DFT results

When YPd2GaSi in P4/nmm is calculated with r²SCAN, the real part ε1 of the complex permittivity for 633 nm light is -6.3 and the imaginary part of the dielectric constant at a wavelength of 633 nm is 10.